At the r2SCAN level, the point defect Al_Ga in hexagonal CaPd2Ga3 intermetallic in P6/mmm, #191 (1 of 18 replaced) shows a cell parameter a of 5.388 Å, a c-axis length of 4.220 Å, an average of the 8 shortest interatomic distances from the doping site of 2.637 Å and a volume change per atom of 0.020 %.
At the LDA level, the point defect Pb_Sn (next to 3 S and 3 Se) in trigonal ZrSn2S2Se4 in P3m1, #156 (1 of 8 replaced) (remark: doubtful: it includes the strain energy of another functional's geometry) shows a substitution energy of 1.13 eV.
According to HSE06, the point defect Vac_Nb^{×} (site 2 of 3) in trigonal TaNb3V2C3 (tantalum niobium vanadium carbide) in P3m1, #156 (36-atom host supercell, chemical potentials taken from the elemental phases) (remark: doubtful: it includes the strain energy of another functional's geometry) has a formation energy E_f of 5.08 eV.
According to HISS, the (0 0 1) face of orthorhombic VPt5Ni6 intermetallic in Immm, #71 (16.9 Å slab) (remark: doubtful: it includes the strain energy of another functional's geometry) has an E_surf of 2.06 J m-2.
At the r2SCAN+SOC level, the point defect Pd_Cu (next to 6 Hf and 3 Zn) in trigonal HfCuZn intermetallic in P31m, #157 (1 of 9 replaced) shows a mean density of states in a window of roughly ±0.4 eV centred on E_F of 0.553 states/eV per atom.
At the HSE06 level, monoclinic Mg2CdHgSe4 (magnesium cadmium mercury selenide) in Cm, #8 shows an average bond length from Mg to its 4 closest atoms of 2.592 Å.
According to AM05, hexagonal titanium monosulphide(11-20) in P63/mmc, #194 (8.0 Å slab) has a WF of 3.63 eV.
According to BEEF-vdW, the point defect Bi_Mo in hexagonal W2MoS4Se2 in P-6m2, #187 (1 of 4 replaced) (remark: doubtful: it includes the strain energy of another functional's geometry) has a substitution energy of 5.93 eV.
At the PBEsol level, the (1 1 0) face of tetragonal MgHfZrAg intermetallic in P4mm, #99 (4.5 Å slab) shows an E_surf of 1.49 J m-2.
At the HSE12s level, the (1 0 0) face of monoclinic WTaAs3 (tungsten tantalum arsenide) in C2/m, #12 (5.5 Å slab) (remark: doubtful: it includes the strain energy of another functional's geometry) shows an E_surf of 0.73 J m-2.
According to PBEsol, Ga5Al3N7P in Cm has a mean density of states in a window of roughly ±0.4 eV centred on E_F of 0.020 states/eV per atom.
According to HSE06, the point defect V_Hf^{×} in cubic ordered Hf0.75Zr0.25C in Pm-3m, #221 (simulation box of 32 atoms) (remark: doubtful: the cell's symmetry or starting geometry may have kept it from a lower structure) has a mean density of states in a window of roughly ±0.4 eV centred on E_F of 0.198 states/eV per atom.
At the vdW-DF2 level, hexagonal Ta2BP(11-20) in P63/mmc, #194 (5.0 Å slab) shows a mean density of states in a window of roughly ±0.2 eV centred on E_F of 0.469 states/eV per atom.
At the r2SCAN+SOC level, the (1 0 0) face of orthorhombic La2Cu2Ga intermetallic in Immm, #71 (6.4 Å slab) shows a mean density of states in a window of roughly ±0.2 eV centred on E_F of 0.747 states/eV per atom.
According to SOGGA, the (1 1 0) face of cubic MnRuNiAl intermetallic in F-43m, #216 (8.2 Å slab) has a mean density of states in a window of roughly ±0.2 eV centred on E_F of 0.943 states/eV per atom, a spin polarization around the Fermi energy of 36.05 % and a largest local spin magnetic moment μ_spin of 3.515 μ_B.
At the PBEsol level, a neutral Mg vacancy (site 1 of 2) in Ba2Mg2Sb3 in P-1 (28-atom cell) (remark: doubtful: the moment doesn't fit the electron count, so bands are partly filled on this k-mesh) shows a net spin magnetization integrated over the cell of 0.914 μ_B and a largest local spin magnetic moment μ_spin of 0.142 μ_B.
At the rVV10 level, trigonal silicon sesquitelluride in P-31m, #162 shows a mean density of states in a window of roughly ±0.2 eV centred on E_F of 0.385 states/eV per atom, a polycrystalline shear modulus in the Voigt-Reuss-Hill approximation of 12.72 GPa, a Young's modulus (Voigt–Reuss–Hill average) of 33.66 GPa, an elastic stiffness c11 of 72.01 GPa, an elastic stiffness c12 of 29.42 GPa and an elastic stiffness c13 of 16.84 GPa.
According to r2SCAN+D3(BJ), CuInHf2O6 in R3 has a theoretical widest band gap in the vicinity of the Fermi level of 1.431 eV and a theoretical energy of the lowest unoccupied state relative to the highest occupied state of 1.431 eV.
At the AM05 level, orthorhombic Ge3C(1 0 0) in Imm2, #44 (9.3 Å slab) shows a mean density of states in a window of roughly ±0.2 eV centred on E_F of 0.354 states/eV per atom.
At the HSE06 level, the point defect V_Se^{×} (4-fold site) in monoclinic dilanthanum triselenide in P21/m, #11 (Se-rich environment, 30 atoms per supercell) (remark: doubtful: it includes the strain energy of another functional's geometry) shows a formation energy E_f of 3.37 eV.
According to HSEsol, triclinic Ba2SiGeTe6 in P1, #1 has a theoretical bandgap of 0.97 eV.
At the r2SCAN level, the point defect V_Pd^{×} (site 1 of 2) in orthorhombic Nb12Pd3In intermetallic in Pmmm, #47 (simulation box of 32 atoms) shows a mean density of states in a window of roughly ±0.4 eV centred on E_F of 1.039 states/eV per atom.
At the r2SCAN level, the (0001) face of trigonal Sc3Rh2 intermetallic in P-3m1, #164 (11.0 Å slab) shows an E_surf of 1.03 J m-2.
According to SevenNet-0 (machine-learned potential), hexagonal TiCo6Sn6 intermetallic in P6/mmm, #191 (remark: without LO-TO splitting) has a highest phonon wavenumber at q = 0 (without LO–TO splitting) of 292 1/cm.
At the r2SCAN level, the point defect O_N (site 4 of 7) in monoclinic Sc4Al3N7 (scandium aluminum nitride) in Cm, #8 (1 of 21 replaced) shows a theoretical widest band gap in the vicinity of the Fermi level of 1.072 eV and a theoretical energy of the lowest unoccupied state relative to the highest occupied state of 0.000 eV.
At the r2SCAN+SOC level, the (1 1 0) face of tetragonal CaY2Cu intermetallic in P4/mmm, #123 (12.4 Å slab) (remark: doubtful: it includes the strain energy of another functional's geometry) shows an E_surf of 0.81 J m-2.
At the LDA level, the (1 0 0) face of monoclinic Mo2Sb3 (molybdenum antimonide) in C2/m, #12 (5.9 Å slab) (remark: doubtful: it includes the strain energy of another functional's geometry) shows an E_surf of 0.83 J m-2.
At the SG4 level, Y substituting for Sc (next to 3 Se and 3 Te) in Sc3Te2Se2 in P-1 (1 in 12) shows a mean density of states in a window of roughly ±0.4 eV centred on E_F of 0.361 states/eV per atom.
At the r2SCAN+SOC level, the point defect Ni_Au in A15 Ti3Au (25% Ni substitution) shows a mean density of states in a window of roughly ±0.4 eV centred on E_F of 1.061 states/eV per atom.
According to MS0, tetragonal NaLiBa2Nb4O12 in I4/mmm, #139 has a heat of formation of -2.85 eV per atom.
According to SOGGA, the point defect V_Sc^{×} (site 1 of 2) in tetragonal Sc3ZrGa12 intermetallic in P4/mmm, #123 (32-atom host supercell, chemical potentials taken from the elemental phases) (remark: doubtful: it includes the strain energy of another functional's geometry) has a formation energy E_f of 2.80 eV.
According to PBEsol+DMFT, the point defect Mn_Si in cubic trichromium silicide in Pm-3n, #223 (1 of 8 replaced) has a largest persistent d-electron local moment in the paramagnet of 1.514 μ_B and a max. instantaneous d moment of 2.452 μ_B.